Relaxed structures from a DFT study of an adlayer of atomic F on Al-terminated Ni2Al3(10-11)

They can include metastable forms and reference structures, such as a clean host or a free molecule. Learned potentials proposed many of the starting structures, and made any amorphous part.

A slab (Al60F8Ni30), relaxed in rev-vdW-DF2 with the first 50 atoms held:
98
Lattice="11.7163 0 0 -5.5533 10.3166 0 0 0 25" pbc="T T F"
Al 5.361 1.13 6
Al 1.908 3.193 6
Al -1.546 5.256 6
Al 6.716 7.32 6
Al 3.262 9.383 6
Al 2.685 0.572 6.107
Al 8.154 1.882 6.054
Al -0.769 2.635 6.107
Al 4.7 3.946 6.054
Al 7.493 4.698 6.107
Al 1.246 6.009 6.054
Al 4.039 6.762 6.107
Al -2.208 8.072 6.054
Al 0.585 8.825 6.107
Al 6.055 10.136 6.054
Ni 9.837 0.777 7.418
Ni 6.383 2.841 7.418
Ni 2.929 4.904 7.418
Ni -0.524 6.967 7.418
Ni -3.978 9.031 7.418
Ni 7.162 0.221 7.528
Ni 3.708 2.284 7.528
Ni 0.254 4.348 7.528
Ni -3.2 6.411 7.528
Ni 5.063 8.474 7.528
Al 2.598 0.427 8.839
Al -0.856 2.49 8.839
Al 7.407 4.553 8.839
Al 3.953 6.617 8.839
Al 0.499 8.68 8.839
Al 5.391 1.179 8.892
Al 8.184 1.932 8.946
Al 1.937 3.243 8.892
Al 4.73 3.995 8.946
Al -1.517 5.306 8.892
Al 1.276 6.059 8.946
Al 6.746 7.369 8.892
Al -2.178 8.122 8.946
Al 3.292 9.433 8.892
Al 6.085 10.185 8.946
Ni 7.074 0.074 10.257
Ni 3.62 2.138 10.257
Ni 0.166 4.201 10.257
Ni -3.287 6.264 10.257
Ni 4.975 8.328 10.257
Ni 0.945 1.582 10.366
Ni 9.207 3.645 10.366
Ni 5.753 5.708 10.366
Ni 2.299 7.771 10.366
Ni -1.155 9.835 10.366
Al 4.636 3.847 11.638
Al 1.207 5.915 11.593
Al 2.615 0.437 11.741
Al 5.418 1.245 11.742
Al 8.061 1.817 11.728
Al -0.857 2.49 11.739
Al 1.945 3.291 11.713
Al 7.426 4.604 11.736
Al -1.476 5.364 11.711
Al 3.96 6.627 11.653
Al -2.247 7.973 11.703
Al 0.54 8.729 11.702
Al 6.005 10.045 11.685
Al 6.785 7.406 11.793
Al 3.312 9.498 11.788
Ni 5.628 5.542 13.091
Ni -0.429 7.037 13.126
Ni 2.203 7.601 13.089
Ni -1.166 9.701 13.13
Ni 0.846 1.375 13.224
Ni 6.367 2.961 13.197
Ni 9.102 3.565 13.176
Ni 2.986 4.959 13.172
Ni 9.774 0.886 13.463
Ni -3.857 9.013 13.476
Al 1.144 5.762 14.336
Al 1.932 3.188 14.362
Al -1.441 5.249 14.385
Al 4.014 6.748 14.377
Al 2.708 0.555 14.517
Al 5.332 1.189 14.476
Al -0.719 2.703 14.487
Al 6.583 7.289 14.485
Al 3.298 9.271 14.488
Al 5.926 9.931 14.498
Al 4.586 3.869 14.592
Al 0.539 8.649 14.603
Al 8.039 1.984 14.728
Al 7.339 4.562 14.666
Al -2.057 7.982 14.687
F 6.714 1.104 15.7
F 7.148 6.037 15.748
F -2.151 6.378 15.664
F 3.952 0.972 15.816
F 1.917 9.094 15.756
F 7.879 3.385 16.003
F -0.729 8.476 15.96
F 4.879 4.179 16.248

A slab (Al60F8Ni30), relaxed in rev-vdW-DF2 with the first 50 atoms held:
98
Lattice="11.7163 0 0 -5.5533 10.3166 0 0 0 25" pbc="T T F"
Al 5.361 1.13 6
Al 1.908 3.193 6
Al -1.546 5.256 6
Al 6.716 7.32 6
Al 3.262 9.383 6
Al 2.685 0.572 6.107
Al 8.154 1.882 6.054
Al -0.769 2.635 6.107
Al 4.7 3.946 6.054
Al 7.493 4.698 6.107
Al 1.246 6.009 6.054
Al 4.039 6.762 6.107
Al -2.208 8.072 6.054
Al 0.585 8.825 6.107
Al 6.055 10.136 6.054
Ni 9.837 0.777 7.418
Ni 6.383 2.841 7.418
Ni 2.929 4.904 7.418
Ni -0.524 6.967 7.418
Ni -3.978 9.031 7.418
Ni 7.162 0.221 7.528
Ni 3.708 2.284 7.528
Ni 0.254 4.348 7.528
Ni -3.2 6.411 7.528
Ni 5.063 8.474 7.528
Al 2.598 0.427 8.839
Al -0.856 2.49 8.839
Al 7.407 4.553 8.839
Al 3.953 6.617 8.839
Al 0.499 8.68 8.839
Al 5.391 1.179 8.892
Al 8.184 1.932 8.946
Al 1.937 3.243 8.892
Al 4.73 3.995 8.946
Al -1.517 5.306 8.892
Al 1.276 6.059 8.946
Al 6.746 7.369 8.892
Al -2.178 8.122 8.946
Al 3.292 9.433 8.892
Al 6.085 10.185 8.946
Ni 7.074 0.074 10.257
Ni 3.62 2.138 10.257
Ni 0.166 4.201 10.257
Ni -3.287 6.264 10.257
Ni 4.975 8.328 10.257
Ni 0.945 1.582 10.366
Ni 9.207 3.645 10.366
Ni 5.753 5.708 10.366
Ni 2.299 7.771 10.366
Ni -1.155 9.835 10.366
Al 4.624 3.857 11.623
Al 1.207 5.929 11.584
Al 5.437 1.249 11.72
Al 8.081 1.81 11.722
Al -0.857 2.483 11.738
Al 1.934 3.289 11.695
Al 7.44 4.616 11.713
Al -1.472 5.373 11.709
Al 3.972 6.66 11.691
Al -2.237 7.987 11.707
Al 6.012 10.037 11.684
Al 2.621 0.449 11.773
Al 6.801 7.413 11.762
Al 0.548 8.747 11.751
Al 3.305 9.486 11.814
Ni 2.963 4.948 13.091
Ni 5.634 5.553 13.053
Ni -0.431 7.041 13.137
Ni 0.853 1.364 13.223
Ni 6.386 2.999 13.155
Ni 9.107 3.564 13.174
Ni 2.215 7.553 13.16
Ni -1.192 9.725 13.211
Ni -3.864 9.024 13.387
Ni 9.77 0.871 13.469
Al 2.014 3.126 14.329
Al 1.123 5.693 14.315
Al 5.228 1.313 14.385
Al -1.456 5.255 14.391
Al 6.571 7.32 14.434
Al -0.697 2.697 14.479
Al 4.558 3.902 14.547
Al 4.008 6.577 14.544
Al 3.357 9.191 14.516
Al 5.944 9.938 14.499
Al 7.375 4.593 14.604
Al 0.552 8.651 14.636
Al 2.634 0.489 14.716
Al 8.004 1.963 14.702
Al -2.071 7.992 14.702
F 6.618 1.121 15.623
F 7.133 6.042 15.708
F -2.168 6.387 15.67
F 1.934 9.137 15.759
F 4.298 5.242 15.896
F 7.816 3.386 15.967
F -0.705 8.454 15.973
F 2.502 0.282 16.401

A slab (Al60F10Ni30), relaxed in rev-vdW-DF2 with the first 50 atoms held:
100
Lattice="11.7163 0 0 -5.5533 10.3166 0 0 0 25" pbc="T T F"
Al 5.361 1.13 6
Al 1.908 3.193 6
Al -1.546 5.256 6
Al 6.716 7.32 6
Al 3.262 9.383 6
Al 2.685 0.572 6.107
Al 8.154 1.882 6.054
Al -0.769 2.635 6.107
Al 4.7 3.946 6.054
Al 7.493 4.698 6.107
Al 1.246 6.009 6.054
Al 4.039 6.762 6.107
Al -2.208 8.072 6.054
Al 0.585 8.825 6.107
Al 6.055 10.136 6.054
Ni 9.837 0.777 7.418
Ni 6.383 2.841 7.418
Ni 2.929 4.904 7.418
Ni -0.524 6.967 7.418
Ni -3.978 9.031 7.418
Ni 7.162 0.221 7.528
Ni 3.708 2.284 7.528
Ni 0.254 4.348 7.528
Ni -3.2 6.411 7.528
Ni 5.063 8.474 7.528
Al 2.598 0.427 8.839
Al -0.856 2.49 8.839
Al 7.407 4.553 8.839
Al 3.953 6.617 8.839
Al 0.499 8.68 8.839
Al 5.391 1.179 8.892
Al 8.184 1.932 8.946
Al 1.937 3.243 8.892
Al 4.73 3.995 8.946
Al -1.517 5.306 8.892
Al 1.276 6.059 8.946
Al 6.746 7.369 8.892
Al -2.178 8.122 8.946
Al 3.292 9.433 8.892
Al 6.085 10.185 8.946
Ni 7.074 0.074 10.257
Ni 3.62 2.138 10.257
Ni 0.166 4.201 10.257
Ni -3.287 6.264 10.257
Ni 4.975 8.328 10.257
Ni 0.945 1.582 10.366
Ni 9.207 3.645 10.366
Ni 5.753 5.708 10.366
Ni 2.299 7.771 10.366
Ni -1.155 9.835 10.366
Al 4.645 3.875 11.612
Al 1.219 5.908 11.6
Al 2.589 0.421 11.727
Al 5.438 1.272 11.694
Al 8.083 1.819 11.728
Al 1.967 3.264 11.717
Al -1.468 5.379 11.69
Al 3.98 6.663 11.705
Al -2.25 7.99 11.717
Al 0.56 8.754 11.723
Al -0.844 2.494 11.752
Al 7.466 4.672 11.815
Al 6.795 7.421 11.774
Al 3.3 9.508 11.778
Al 5.983 10.037 11.757
Ni 9.172 3.541 13.117
Ni 2.965 4.949 13.133
Ni 5.591 5.55 13.12
Ni -0.434 7.073 13.113
Ni 2.214 7.567 13.096
Ni 0.808 1.398 13.229
Ni 6.4 3.011 13.158
Ni -1.146 9.718 13.162
Ni 9.819 0.881 13.398
Ni -3.872 9.08 13.419
Al 5.41 1.196 14.348
Al -1.489 5.277 14.324
Al 1.825 3.229 14.362
Al 1.116 5.771 14.362
Al 6.514 7.379 14.432
Al 3.395 9.26 14.437
Al 2.76 0.692 14.455
Al 4.436 3.654 14.453
Al -0.816 2.631 14.649
Al 3.92 6.639 14.584
Al 0.571 8.633 14.622
Al 8.082 2.066 14.697
Al -2.107 8.048 14.692
Al 6.019 10.054 14.797
Al 6.832 4.565 15.033
F 6.735 1.163 15.641
F -2.259 6.398 15.555
F 1.956 9.159 15.682
F 7.028 6.183 15.817
F -0.731 8.462 15.948
F 7.886 3.458 15.997
F 5.316 4.132 16.011
F 3.475 6.385 16.209
F -1.011 2.786 16.323
F -5.373 10.286 16.439

A slab (Al60F10Ni30), relaxed in rev-vdW-DF2 with the first 50 atoms held:
100
Lattice="11.7163 0 0 -5.5533 10.3166 0 0 0 25" pbc="T T F"
Al 5.361 1.13 6
Al 1.908 3.193 6
Al -1.546 5.256 6
Al 6.716 7.32 6
Al 3.262 9.383 6
Al 2.685 0.572 6.107
Al 8.154 1.882 6.054
Al -0.769 2.635 6.107
Al 4.7 3.946 6.054
Al 7.493 4.698 6.107
Al 1.246 6.009 6.054
Al 4.039 6.762 6.107
Al -2.208 8.072 6.054
Al 0.585 8.825 6.107
Al 6.055 10.136 6.054
Ni 9.837 0.777 7.418
Ni 6.383 2.841 7.418
Ni 2.929 4.904 7.418
Ni -0.524 6.967 7.418
Ni -3.978 9.031 7.418
Ni 7.162 0.221 7.528
Ni 3.708 2.284 7.528
Ni 0.254 4.348 7.528
Ni -3.2 6.411 7.528
Ni 5.063 8.474 7.528
Al 2.598 0.427 8.839
Al -0.856 2.49 8.839
Al 7.407 4.553 8.839
Al 3.953 6.617 8.839
Al 0.499 8.68 8.839
Al 5.391 1.179 8.892
Al 8.184 1.932 8.946
Al 1.937 3.243 8.892
Al 4.73 3.995 8.946
Al -1.517 5.306 8.892
Al 1.276 6.059 8.946
Al 6.746 7.369 8.892
Al -2.178 8.122 8.946
Al 3.292 9.433 8.892
Al 6.085 10.185 8.946
Ni 7.074 0.074 10.257
Ni 3.62 2.138 10.257
Ni 0.166 4.201 10.257
Ni -3.287 6.264 10.257
Ni 4.975 8.328 10.257
Ni 0.945 1.582 10.366
Ni 9.207 3.645 10.366
Ni 5.753 5.708 10.366
Ni 2.299 7.771 10.366
Ni -1.155 9.835 10.366
Al 4.645 3.865 11.624
Al 1.203 5.914 11.632
Al 2.581 0.415 11.722
Al 5.435 1.264 11.699
Al 8.088 1.815 11.726
Al 1.97 3.272 11.73
Al -1.467 5.391 11.682
Al 3.959 6.627 11.657
Al -2.235 7.982 11.723
Al -0.848 2.498 11.76
Al 7.474 4.656 11.791
Al 6.79 7.424 11.776
Al 0.567 8.786 11.775
Al 3.314 9.495 11.781
Al 5.984 10.037 11.753
Ni 9.153 3.544 13.137
Ni 5.634 5.547 13.083
Ni -0.396 7.086 13.145
Ni 2.21 7.584 13.084
Ni -1.192 9.732 13.135
Ni 0.807 1.397 13.229
Ni 6.406 3.006 13.159
Ni 2.969 4.969 13.201
Ni 9.825 0.876 13.412
Ni -3.882 9.071 13.424
Al 5.394 1.184 14.334
Al -1.501 5.305 14.298
Al 2.763 0.675 14.446
Al 1.855 3.193 14.377
Al 4.043 6.776 14.36
Al 4.467 3.687 14.468
Al 1.128 5.712 14.489
Al 6.601 7.339 14.455
Al 3.335 9.299 14.457
Al 8.081 2.025 14.697
Al -0.803 2.67 14.652
Al -2.078 8.076 14.68
Al 6.024 10.061 14.787
Al 6.907 4.521 14.999
Al 0.666 8.267 14.976
F 6.707 1.118 15.615
F -2.218 6.426 15.57
F 7.1 6.131 15.809
F 2.006 9.181 15.785
F 7.88 3.386 16.02
F 5.346 4.193 16.009
F 1.121 6.752 16.01
F -0.81 8.57 16.022
F -1.017 2.727 16.331
F -5.462 10.172 16.455

A slab (Al60F10Ni30), relaxed in rev-vdW-DF2 with the first 50 atoms held:
100
Lattice="11.7163 0 0 -5.5533 10.3166 0 0 0 25" pbc="T T F"
Al 5.361 1.13 6
Al 1.908 3.193 6
Al -1.546 5.256 6
Al 6.716 7.32 6
Al 3.262 9.383 6
Al 2.685 0.572 6.107
Al 8.154 1.882 6.054
Al -0.769 2.635 6.107
Al 4.7 3.946 6.054
Al 7.493 4.698 6.107
Al 1.246 6.009 6.054
Al 4.039 6.762 6.107
Al -2.208 8.072 6.054
Al 0.585 8.825 6.107
Al 6.055 10.136 6.054
Ni 9.837 0.777 7.418
Ni 6.383 2.841 7.418
Ni 2.929 4.904 7.418
Ni -0.524 6.967 7.418
Ni -3.978 9.031 7.418
Ni 7.162 0.221 7.528
Ni 3.708 2.284 7.528
Ni 0.254 4.348 7.528
Ni -3.2 6.411 7.528
Ni 5.063 8.474 7.528
Al 2.598 0.427 8.839
Al -0.856 2.49 8.839
Al 7.407 4.553 8.839
Al 3.953 6.617 8.839
Al 0.499 8.68 8.839
Al 5.391 1.179 8.892
Al 8.184 1.932 8.946
Al 1.937 3.243 8.892
Al 4.73 3.995 8.946
Al -1.517 5.306 8.892
Al 1.276 6.059 8.946
Al 6.746 7.369 8.892
Al -2.178 8.122 8.946
Al 3.292 9.433 8.892
Al 6.085 10.185 8.946
Ni 7.074 0.074 10.257
Ni 3.62 2.138 10.257
Ni 0.166 4.201 10.257
Ni -3.287 6.264 10.257
Ni 4.975 8.328 10.257
Ni 0.945 1.582 10.366
Ni 9.207 3.645 10.366
Ni 5.753 5.708 10.366
Ni 2.299 7.771 10.366
Ni -1.155 9.835 10.366
Al 4.655 3.863 11.612
Al 1.203 5.919 11.589
Al 2.598 0.439 11.749
Al 5.425 1.258 11.74
Al 8.074 1.813 11.736
Al 1.962 3.289 11.705
Al -1.477 5.371 11.69
Al 3.968 6.646 11.654
Al -2.258 7.985 11.703
Al 0.548 8.745 11.7
Al -0.842 2.484 11.765
Al 7.467 4.643 11.806
Al 6.785 7.418 11.777
Al 3.307 9.499 11.794
Al 5.989 10.037 11.759
Ni 9.168 3.522 13.135
Ni 2.967 4.997 13.132
Ni 5.622 5.548 13.088
Ni -0.439 7.063 13.096
Ni 2.192 7.593 13.084
Ni -1.161 9.714 13.117
Ni 6.382 2.993 13.194
Ni 0.822 1.387 13.267
Ni 9.82 0.863 13.431
Ni -3.881 9.054 13.439
Al 1.873 3.223 14.347
Al -1.48 5.259 14.321
Al 1.107 5.762 14.34
Al 4.45 3.749 14.442
Al 4.016 6.763 14.373
Al 2.708 0.578 14.526
Al 5.352 1.177 14.466
Al 6.582 7.329 14.452
Al 3.338 9.278 14.482
Al 0.533 8.646 14.595
Al 8.08 2.039 14.705
Al -0.797 2.632 14.659
Al -2.097 8.01 14.664
Al 6.004 10.041 14.794
Al 6.879 4.524 15.026
F -2.234 6.373 15.563
F 6.748 1.136 15.666
F 1.907 9.116 15.716
F 3.969 0.945 15.816
F 7.073 6.141 15.824
F -0.752 8.447 15.931
F 7.892 3.417 16.031
F 5.318 4.204 16.021
F -0.945 2.771 16.34
F -5.408 10.171 16.453

A slab (Al60F10Ni30), relaxed in rev-vdW-DF2 with the first 50 atoms held:
100
Lattice="11.7163 0 0 -5.5533 10.3166 0 0 0 25" pbc="T T F"
Al 5.361 1.13 6
Al 1.908 3.193 6
Al -1.546 5.256 6
Al 6.716 7.32 6
Al 3.262 9.383 6
Al 2.685 0.572 6.107
Al 8.154 1.882 6.054
Al -0.769 2.635 6.107
Al 4.7 3.946 6.054
Al 7.493 4.698 6.107
Al 1.246 6.009 6.054
Al 4.039 6.762 6.107
Al -2.208 8.072 6.054
Al 0.585 8.825 6.107
Al 6.055 10.136 6.054
Ni 9.837 0.777 7.418
Ni 6.383 2.841 7.418
Ni 2.929 4.904 7.418
Ni -0.524 6.967 7.418
Ni -3.978 9.031 7.418
Ni 7.162 0.221 7.528
Ni 3.708 2.284 7.528
Ni 0.254 4.348 7.528
Ni -3.2 6.411 7.528
Ni 5.063 8.474 7.528
Al 2.598 0.427 8.839
Al -0.856 2.49 8.839
Al 7.407 4.553 8.839
Al 3.953 6.617 8.839
Al 0.499 8.68 8.839
Al 5.391 1.179 8.892
Al 8.184 1.932 8.946
Al 1.937 3.243 8.892
Al 4.73 3.995 8.946
Al -1.517 5.306 8.892
Al 1.276 6.059 8.946
Al 6.746 7.369 8.892
Al -2.178 8.122 8.946
Al 3.292 9.433 8.892
Al 6.085 10.185 8.946
Ni 7.074 0.074 10.257
Ni 3.62 2.138 10.257
Ni 0.166 4.201 10.257
Ni -3.287 6.264 10.257
Ni 4.975 8.328 10.257
Ni 0.945 1.582 10.366
Ni 9.207 3.645 10.366
Ni 5.753 5.708 10.366
Ni 2.299 7.771 10.366
Ni -1.155 9.835 10.366
Al 4.682 3.89 11.643
Al 1.151 5.943 11.63
Al -2.263 7.995 11.585
Al 6.023 10.05 11.594
Al 2.688 0.562 11.73
Al 5.443 1.284 11.671
Al 8.108 1.782 11.681
Al 1.978 3.31 11.716
Al -1.517 5.345 11.736
Al 3.961 6.649 11.708
Al 3.346 9.483 11.684
Al -0.822 2.513 11.752
Al 7.461 4.632 11.844
Al 0.517 8.736 11.773
Al 6.75 7.398 11.925
Ni -3.879 9.21 12.987
Ni 2.954 4.962 13.144
Ni 9.903 0.779 13.236
Ni 0.883 1.393 13.227
Ni 9.127 3.392 13.175
Ni 2.114 7.577 13.217
Ni -1.262 9.652 13.213
Ni 6.459 2.934 13.301
Ni 5.642 5.606 13.265
Ni -0.57 6.999 13.252
Al 5.601 0.959 14.275
Al -2.505 7.841 14.27
Al 3.026 9.451 14.293
Al 5.964 9.77 14.297
Al 1.814 3.239 14.411
Al 4.569 3.722 14.38
Al -1.407 5.074 14.386
Al 1.1 5.75 14.42
Al 3.827 6.653 14.493
Al 2.611 0.377 14.59
Al 8.113 1.657 14.618
Al -0.781 2.433 14.643
Al 0.419 8.616 14.717
Al 7.659 4.215 15.063
Al 6.335 6.823 15.296
F 3.333 3.027 15.571
F -3.605 7.303 15.605
F 6.041 8.636 15.711
F -2.531 5.029 15.812
F 7.897 2.733 16.13
F 4.588 6.719 16.133
F 6.749 5.292 16.25
F 2.594 0.329 16.27
F -0.895 2.231 16.32
F 0.376 8.396 16.392

A slab (Al60F13Ni30), relaxed in rev-vdW-DF2 with the first 50 atoms held:
103
Lattice="11.7163 0 0 -5.5533 10.3166 0 0 0 25" pbc="T T F"
Al 5.361 1.13 6
Al 1.908 3.193 6
Al -1.546 5.256 6
Al 6.716 7.32 6
Al 3.262 9.383 6
Al 2.685 0.572 6.107
Al 8.154 1.882 6.054
Al -0.769 2.635 6.107
Al 4.7 3.946 6.054
Al 7.493 4.698 6.107
Al 1.246 6.009 6.054
Al 4.039 6.762 6.107
Al -2.208 8.072 6.054
Al 0.585 8.825 6.107
Al 6.055 10.136 6.054
Ni 9.837 0.777 7.418
Ni 6.383 2.841 7.418
Ni 2.929 4.904 7.418
Ni -0.524 6.967 7.418
Ni -3.978 9.031 7.418
Ni 7.162 0.221 7.528
Ni 3.708 2.284 7.528
Ni 0.254 4.348 7.528
Ni -3.2 6.411 7.528
Ni 5.063 8.474 7.528
Al 2.598 0.427 8.839
Al -0.856 2.49 8.839
Al 7.407 4.553 8.839
Al 3.953 6.617 8.839
Al 0.499 8.68 8.839
Al 5.391 1.179 8.892
Al 8.184 1.932 8.946
Al 1.937 3.243 8.892
Al 4.73 3.995 8.946
Al -1.517 5.306 8.892
Al 1.276 6.059 8.946
Al 6.746 7.369 8.892
Al -2.178 8.122 8.946
Al 3.292 9.433 8.892
Al 6.085 10.185 8.946
Ni 7.074 0.074 10.257
Ni 3.62 2.138 10.257
Ni 0.166 4.201 10.257
Ni -3.287 6.264 10.257
Ni 4.975 8.328 10.257
Ni 0.945 1.582 10.366
Ni 9.207 3.645 10.366
Ni 5.753 5.708 10.366
Ni 2.299 7.771 10.366
Ni -1.155 9.835 10.366
Al 4.624 3.87 11.623
Al 1.241 5.884 11.603
Al 5.429 1.241 11.719
Al 8.065 1.828 11.71
Al 7.421 4.621 11.728
Al -1.47 5.388 11.684
Al 3.975 6.649 11.698
Al -2.273 7.994 11.739
Al 0.571 8.728 11.679
Al 3.315 9.516 11.748
Al 6.015 10.06 11.714
Al -0.856 2.506 11.754
Al 1.958 3.255 11.754
Al 6.8 7.441 11.753
Al 2.667 0.502 11.874
Ni 6.361 2.976 13.143
Ni 5.622 5.591 13.095
Ni -0.401 7.057 13.062
Ni 2.239 7.57 13.086
Ni -1.092 9.617 13.089
Ni 0.823 1.422 13.217
Ni 9.097 3.602 13.168
Ni 2.981 4.919 13.202
Ni 9.758 0.911 13.354
Ni -3.869 9.151 13.358
Al -1.464 5.351 14.336
Al 5.309 1.131 14.363
Al 1.764 3.269 14.438
Al 1.125 5.807 14.364
Al 6.597 7.389 14.396
Al 3.378 9.282 14.4
Al 4.65 3.902 14.531
Al -0.862 2.634 14.603
Al 7.361 4.612 14.635
Al 3.952 6.667 14.572
Al 0.644 8.666 14.56
Al 5.901 9.983 14.607
Al 8.012 2.006 14.715
Al -2.057 8.328 14.936
Al 2.168 0.599 15.349
F 3.958 1.165 15.543
F 6.671 1.119 15.616
F -2.142 6.585 15.551
F 7.182 6.113 15.663
F 2.041 9.194 15.658
F 1.977 2.348 16.009
F 7.806 3.414 15.954
F -0.449 8.425 15.973
F 0.54 0.194 16.17
F 4.8 3.844 16.206
F 3.708 6.676 16.247
F -2.761 9.411 16.245
F -1.097 2.639 16.28

A slab (Al60F13Ni30), relaxed in rev-vdW-DF2 with the first 50 atoms held:
103
Lattice="11.7163 0 0 -5.5533 10.3166 0 0 0 25" pbc="T T F"
Al 5.361 1.13 6
Al 1.908 3.193 6
Al -1.546 5.256 6
Al 6.716 7.32 6
Al 3.262 9.383 6
Al 2.685 0.572 6.107
Al 8.154 1.882 6.054
Al -0.769 2.635 6.107
Al 4.7 3.946 6.054
Al 7.493 4.698 6.107
Al 1.246 6.009 6.054
Al 4.039 6.762 6.107
Al -2.208 8.072 6.054
Al 0.585 8.825 6.107
Al 6.055 10.136 6.054
Ni 9.837 0.777 7.418
Ni 6.383 2.841 7.418
Ni 2.929 4.904 7.418
Ni -0.524 6.967 7.418
Ni -3.978 9.031 7.418
Ni 7.162 0.221 7.528
Ni 3.708 2.284 7.528
Ni 0.254 4.348 7.528
Ni -3.2 6.411 7.528
Ni 5.063 8.474 7.528
Al 2.598 0.427 8.839
Al -0.856 2.49 8.839
Al 7.407 4.553 8.839
Al 3.953 6.617 8.839
Al 0.499 8.68 8.839
Al 5.391 1.179 8.892
Al 8.184 1.932 8.946
Al 1.937 3.243 8.892
Al 4.73 3.995 8.946
Al -1.517 5.306 8.892
Al 1.276 6.059 8.946
Al 6.746 7.369 8.892
Al -2.178 8.122 8.946
Al 3.292 9.433 8.892
Al 6.085 10.185 8.946
Ni 7.074 0.074 10.257
Ni 3.62 2.138 10.257
Ni 0.166 4.201 10.257
Ni -3.287 6.264 10.257
Ni 4.975 8.328 10.257
Ni 0.945 1.582 10.366
Ni 9.207 3.645 10.366
Ni 5.753 5.708 10.366
Ni 2.299 7.771 10.366
Ni -1.155 9.835 10.366
Al 4.611 3.871 11.625
Al 1.209 5.912 11.616
Al 8.055 1.82 11.745
Al -0.86 2.507 11.745
Al 1.978 3.289 11.7
Al 7.414 4.577 11.731
Al -1.489 5.392 11.714
Al 4.004 6.686 11.693
Al 6.805 7.419 11.737
Al -2.256 7.987 11.746
Al 0.524 8.712 11.692
Al 6.003 10.061 11.702
Al 5.414 1.22 11.774
Al 3.306 9.528 11.768
Al 2.667 0.495 11.851
Ni 5.63 5.571 13.048
Ni 2.266 7.623 13.023
Ni 0.834 1.484 13.138
Ni 2.982 5.021 13.056
Ni 6.273 2.973 13.247
Ni 9.132 3.558 13.187
Ni -0.385 7.032 13.167
Ni -3.946 9.124 13.2
Ni -1.163 9.594 13.259
Ni 9.814 0.89 13.372
Al 1.73 3.35 14.302
Al -1.234 5.15 14.367
Al 6.438 7.451 14.36
Al 3.601 9.167 14.417
Al 5.263 1.147 14.513
Al 7.418 4.703 14.548
Al 1.299 5.931 14.492
Al 0.823 8.774 14.521
Al 4.521 3.931 14.581
Al 6.095 10.128 14.627
Al 8.016 2.042 14.743
Al -0.807 2.544 14.691
Al 3.909 6.522 14.726
Al -2.95 10.239 15.044
Al -1.575 7.807 15.089
F 3.08 3.14 15.52
F 7.371 6.269 15.507
F 2.229 9.294 15.633
F 6.7 1.162 15.71
F 3.934 0.889 15.832
F -1.846 6.164 15.835
F 7.774 3.534 15.937
F 4.608 5.178 15.933
F 2.35 6.411 15.921
F 1.099 0.252 16.06
F -0.083 8.274 16.065
F -2.618 8.77 16.167
F -1.081 2.381 16.364

A slab (Al60F13Ni30), relaxed in rev-vdW-DF2 with the first 50 atoms held:
103
Lattice="11.7163 0 0 -5.5533 10.3166 0 0 0 25" pbc="T T F"
Al 5.361 1.13 6
Al 1.908 3.193 6
Al -1.546 5.256 6
Al 6.716 7.32 6
Al 3.262 9.383 6
Al 2.685 0.572 6.107
Al 8.154 1.882 6.054
Al -0.769 2.635 6.107
Al 4.7 3.946 6.054
Al 7.493 4.698 6.107
Al 1.246 6.009 6.054
Al 4.039 6.762 6.107
Al -2.208 8.072 6.054
Al 0.585 8.825 6.107
Al 6.055 10.136 6.054
Ni 9.837 0.777 7.418
Ni 6.383 2.841 7.418
Ni 2.929 4.904 7.418
Ni -0.524 6.967 7.418
Ni -3.978 9.031 7.418
Ni 7.162 0.221 7.528
Ni 3.708 2.284 7.528
Ni 0.254 4.348 7.528
Ni -3.2 6.411 7.528
Ni 5.063 8.474 7.528
Al 2.598 0.427 8.839
Al -0.856 2.49 8.839
Al 7.407 4.553 8.839
Al 3.953 6.617 8.839
Al 0.499 8.68 8.839
Al 5.391 1.179 8.892
Al 8.184 1.932 8.946
Al 1.937 3.243 8.892
Al 4.73 3.995 8.946
Al -1.517 5.306 8.892
Al 1.276 6.059 8.946
Al 6.746 7.369 8.892
Al -2.178 8.122 8.946
Al 3.292 9.433 8.892
Al 6.085 10.185 8.946
Ni 7.074 0.074 10.257
Ni 3.62 2.138 10.257
Ni 0.166 4.201 10.257
Ni -3.287 6.264 10.257
Ni 4.975 8.328 10.257
Ni 0.945 1.582 10.366
Ni 9.207 3.645 10.366
Ni 5.753 5.708 10.366
Ni 2.299 7.771 10.366
Ni -1.155 9.835 10.366
Al 4.633 3.875 11.609
Al 1.226 5.902 11.589
Al 5.428 1.238 11.744
Al 8.076 1.798 11.734
Al 1.953 3.269 11.714
Al 7.426 4.607 11.717
Al -1.472 5.386 11.68
Al 3.978 6.672 11.702
Al 6.809 7.462 11.694
Al -2.264 8 11.733
Al 0.564 8.724 11.69
Al 6.014 10.064 11.696
Al -0.865 2.495 11.754
Al 3.312 9.48 11.809
Al 2.673 0.508 11.864
Ni 5.649 5.625 13.044
Ni 2.958 4.926 13.127
Ni -0.425 7.058 13.067
Ni 2.242 7.548 13.126
Ni -1.099 9.64 13.12
Ni 0.835 1.441 13.168
Ni 6.363 2.988 13.187
Ni 9.1 3.582 13.177
Ni 9.769 0.842 13.438
Ni -3.841 9.162 13.383
Al -1.475 5.34 14.331
Al 1.097 5.756 14.328
Al 6.727 7.35 14.311
Al 5.261 1.168 14.425
Al 1.843 3.216 14.393
Al 4.615 3.918 14.469
Al 3.362 9.206 14.52
Al -0.82 2.649 14.597
Al 7.375 4.604 14.618
Al 3.977 6.491 14.602
Al 0.627 8.652 14.553
Al 5.992 10.08 14.569
Al 8.048 2.006 14.736
Al -2.037 8.265 14.938
Al 2.259 0.523 15.388
F 6.685 1.157 15.624
F -2.143 6.531 15.588
F 7.178 6.103 15.662
F 4.159 7.899 15.738
F 1.964 9.222 15.697
F 4.032 1.034 15.751
F 4.36 5.158 15.897
F 2.055 2.306 15.983
F 7.806 3.434 15.982
F -0.444 8.371 15.982
F 0.595 0.192 16.179
F -0.999 2.696 16.285
F -2.769 9.293 16.282
